Task: estimate the DFT (PBEsol) result for a scandium atom occupying a zirconium lattice site (Sc_Zr) in MgZr2 (space group C2/m, no. 12) (1 in 24).
Answer: DOS within ~0.4 eV of EF 0.896 states/eV per atom

Task: estimate the r2SCAN+SOC result for Li2PdSb (space group F-43m, no. 216).
Answer: DOS within ~0.4 eV of EF 0.300 states/eV per atom

Task: estimate the AM05 result for a neutral vacant phosphorus site (Va_P) in HfNi4P2 (space group P4_2/mnm, no. 136) (28-atom cell).
Answer: DOS within ~0.4 eV of EF 0.717 states/eV per atom

Task: estimate the MS0 result for Hf substituting for Sc in ScTiMn4 (space group F-43m) (1 in 4) (remark: doubtful).
Answer: DOS within ~0.4 eV of EF 0.532 states/eV per atom, spin polarization near the Fermi level -4.54 %, total magnetic moment per cell 14.03 μB and largest on-site spin moment 1.292 μB

Task: estimate the DFT (r2SCAN) result for Sc3Se2 (space group Pnma, no. 62).
Answer: DOS within ~0.4 eV of EF 0.577 states/eV per atom

Task: estimate the revTPSS result for ordered MgIn0.5Ga0.5 (space group P4/mmm, no. 123).
Answer: DOS within ~0.4 eV of EF 0.387 states/eV per atom

Task: estimate the SG4 result for Nb3SnS6 (space group P6322).
Answer: DOS within ~0.4 eV of EF 0.337 states/eV per atom

Task: estimate the hybrid DFT (HSE06) result for Pd2Cu3Ga8 (space group Cmmm, no. 65).
Answer: DOS within ~0.4 eV of EF 0.268 states/eV per atom

Task: estimate the optB88-vdW result for Pb substituting for Al in Pd3Al (space group I4/mcm) (1 in 8).
Answer: DOS within ~0.4 eV of EF 0.556 states/eV per atom

Q: What does optB86b-vdW give for ordered SnS1.5Te0.5 (space group P1, no. 1)?
A: The DOS within ~0.4 eV of EF is 0.183 states/eV per atom.

Task: estimate the hybrid DFT (HSE06) result for a zinc atom occupying a gallium lattice site (Zn_Ga) (site 2 of 3) in HfRh4Ga3 (space group P4/mmm, no. 123) (1 in 12).
Answer: DOS within ~0.4 eV of EF 0.247 states/eV per atom

Task: estimate the mBEEF result for ScHfN2 (space group P4/mmm, no. 123).
Answer: DOS within ~0.4 eV of EF 0.216 states/eV per atom

Task: estimate the DFT (r2SCAN) result for a neutral H interstitial in CuAl4 (space group I4/mmm) (25-atom cell) (remark: doubtful: the k-mesh, or the interpolation on it, may be too coarse).
Answer: DOS within ~0.4 eV of EF 0.291 states/eV per atom

Q: What does DFT (PBEsol) give for an indium atom occupying a silicon lattice site (In_Si) in A15 trichromium silicide (1 in 8)?
A: The DOS within ~0.4 eV of EF is 0.698 states/eV per atom.

Q: What does DFT (r2SCAN) give for Au4In3SnSb4 (space group Cm, no. 8)?
A: The DOS within ~0.4 eV of EF is 0.366 states/eV per atom.

Task: estimate the DFT (r2SCAN) result for a nickel atom occupying a copper lattice site (Ni_Cu) in HfCu4Al (space group F-43m, no. 216) (1 in 16).
Answer: DOS within ~0.4 eV of EF 0.368 states/eV per atom

Q: What does DFT (r2SCAN) give for a silver atom occupying a rhodium lattice site (Ag_Rh) (site 1 of 2) in Rh2CoAl4 (space group P4/mmm, no. 123) (1 in 8)?
A: The DOS within ~0.4 eV of EF is 0.476 states/eV per atom.

Task: estimate the DFT (PBEsol) result for a fluorine atom occupying a hydrogen lattice site (F_H) in CeIrAlH2 (space group P6_3/mmc, no. 194) (1 in 12).
Answer: DOS within ~0.4 eV of EF 1.580 states/eV per atom, spin polarization near the Fermi level 37.08 % and largest on-site spin moment 0.606 μB

Task: estimate the DFT (r2SCAN) result for a zirconium atom occupying a scandium lattice site (Zr_Sc) (14-fold site) in Sc3VRu4 (space group P4/mmm, no. 123) (1 in 12) (remark: doubtful).
Answer: DOS within ~0.4 eV of EF 0.505 states/eV per atom

Task: estimate the HISS result for a lead atom occupying a gallium lattice site (Pb_Ga) in Sr4GaSi3 (space group Pmm2, no. 25) (1 in 4) (remark: doubtful: the average over energy may be far from the value at the Fermi level itself, and can even change the other way).
Answer: DOS within ~0.4 eV of EF 0.218 states/eV per atom

Task: estimate the TM result for a neutral vacant bismuth site (Va_Bi) in Hf3B2Bi (space group P6_3/mmc, no. 194) (36-atom cell).
Answer: DOS within ~0.4 eV of EF 0.404 states/eV per atom

Task: estimate the DFT (PBEsol) result for a neutral N vacancy (site 2 of 3) in Ta4Nb4CN3 (space group P3m1) (48-atom cell).
Answer: DOS within ~0.4 eV of EF 0.480 states/eV per atom

Task: estimate the r2SCAN+rVV10 result for a silicon atom occupying a germanium lattice site (Si_Ge) (3-fold site) in Co2Hf3Ge4 (space group C2/m, no. 12) (1 in 16) (remark: doubtful: the cells may be in different spin or electronic states, so their differences needn't come from the stated change).
Answer: DOS within ~0.4 eV of EF 0.397 states/eV per atom and total magnetic moment per cell 6.62 μB

Q: What does r2SCAN+rVV10 give for V6CrOs5 (space group Immm, no. 71)?
A: The DOS within ~0.4 eV of EF is 0.975 states/eV per atom.